Simulation summary

## amorphous SiO2 slab bearing 4.1 OH per square nanometer of surface, band of the O-H stretch of OH bonded to Si (2 modes per cell) at the reacting site before the step O-H* + Si2Cl6 → O-Si(SiCl3)Cl2* + HCl (SiCl3 = trichlorosilyl), 1.5 nm² supercell
rev-vdW-DF2 results
remark: such values missed their lab check in r2SCAN+rVV10; one small patch, and a learned potential made the glass
intensity-weighted ⟨ν̃_harm⟩: 3716 cm-1

## diamond cubic Si, complex of substitutional As and N in an interstitial position, charge 0, Cs symmetry, local vibrational mode: the 2nd highest of 3
r2SCAN results
ω_harm: 667 cm-1
vibrational wavenumber in the harmonic approximation using a cell with 64 sites and a single k point: 676 cm-1
harmonic wavenumber after ¹⁴N → ¹⁵N isotopic substitution at the defect N atom: 655 cm-1
harmonic frequency with one ²⁸Si atom 1.73 Å from the defect's N replaced by ³⁰Si: 660 cm-1

## wurtzite GaN (P63mc), interstitial H next to interstitial N, charge 0, C1 symmetry, local vibrational mode: the 2nd highest of 8, a bend or wag of H across its bond to N
HSE06 at r2SCAN's lattice results
ω_harm: 1478 cm-1

## (0001) surface of β-Si3N4 bearing 6.0 NH2 and 6.0 NH per square nanometer, band of the N-H stretch of weakly hydrogen-bonded NH bonded to Hf and Si (one mode per cell) at the reacting site after the step N-H* + Hf(NMe2)4 → N-Hf(NMe2)3* + HNMe2, 1.5 nm² supercell
PBEsol results
remark: such values missed their lab check in r2SCAN+rVV10; the product may have lower forms
harmonic vibrational wavenumber ν̃: 3414 cm-1

## amorphous Al2O3 slab bearing 7.2 OH per square nanometer of surface, band of the bend of OH bonded to Al (the lower in wavenumber of 2 such; one mode per cell), 1.1 nm² supercell
rev-vdW-DF2 results
remark: such values missed their lab check in r2SCAN+rVV10; one small patch, and a learned potential made the glass; less sure, as it couples to atoms that were held
harmonic vibrational wavenumber ν̃: 643 cm-1

## monoclinic HfO2, complex of a C atom occupying an O lattice site and a Sn atom occupying a Hf lattice site, charge +2, at a 3-fold site of O, C1 symmetry, local vibrational mode: the 3rd highest of 3
HSE06 at r2SCAN's lattice results
remark: its lab check passed, but had no case like this
ω_harm: 953 cm-1

## clean Si0.75Ge0.25(001)-2×1, band of the rock of SiH3 bonded to Si (mixed with the motion of the slab's own bonds; 2 modes per cell) at the reacting site after the step SiH4(g) → SiH3* + H* (at the two atoms of one dimer (bare Si and bare Si)), 2.4 nm² supercell
PBEsol results
remark: the product may have lower forms
intensity-weighted ⟨ν̃_harm⟩: 489 cm-1

## 4H-SiC (P63mc), interstitial C next to interstitial N, 4H polytype, charge +1, Cs symmetry, local vibrational mode: the 3rd highest of 5
HSE06 at r2SCAN's lattice results
ω_harm: 1298 cm-1

## MgO (Fm-3m), H in an interstitial position, charge +1, C3v symmetry, local vibrational mode: the highest of 2, mainly a stretch of O-H
r2SCAN results
ω_harm: 3454 cm-1
wavenumber ν̃ in the harmonic approximation for ²H on the defect's H site: 2520 cm-1
harmonic wavenumber after ¹⁶O → ¹⁸O isotopic substitution of one oxygen atom 0.97 Å from the defect's hydrogen: 3442 cm-1

## Ge(110) slab with H atoms on the remaining surface sites, band of the Ge-H stretch of GeH bonded to three Ge (2 modes per cell) at the reacting site before the step SiH3* → SiH* + H2(g) (at two bonded surface atoms (Ge-SiH3 and Ge-H)), 1.4 nm² supercell
PBEsol results
intensity-weighted ⟨ν̃_harm⟩: 1990 cm-1

## saturated AlN(10-10) with one Al–NH2 bond per topmost Al and one N–H bond per topmost N, band of the wag of NH2 bonded to Al (one mode per cell) at the reacting site after the step N-H* + HfCl4 → N-HfCl3* + HCl, 0.9 nm² supercell
rev-vdW-DF2 results
remark: the product may have lower forms; less sure, as it couples to atoms that were held
harmonic vibrational wavenumber ν̃: 483 cm-1

## gaseous SiBrI, name: bromoiodosilylene
ωB97X-D3(BJ) results
harmonic frequency 1 of 3 (lowest to highest): 110 cm-1
harmonic frequency 2 of 3 (lowest to highest): 376 cm-1
harmonic frequency 3 of 3 (lowest to highest): 423 cm-1

## H/Si0.5Ge0.5(100)-(2×1) with two H per dimer (one on each atom), band of the Ge-H stretch of GeH bonded to two Ge and Si (one mode per cell), 1.2 nm² supercell
PBEsol results
remark: one random arrangement of the alloy
harmonic vibrational wavenumber ν̃: 2001 cm-1